When (CH3)2NNH2(ads) → CH3N(CH2)NH2(ads) + H(ads) on Ru(0001) with 0.6 nm⁻² of preadsorbed para-cymene (1.59 nm² cell, cymene: p-cymene) is calculated with rev-vdW-DF2, the stretched C-H bond length in the TS geometry (bond breaking) is 1.45 angstrom, the ν_imag of the transition state (magnitude, slab frozen) is 950 cm^-1, the Bader charge on the adsorbate in the transition state (net) is -0.01 e and the ZPE correction to the forward barrier is -0.16 eV.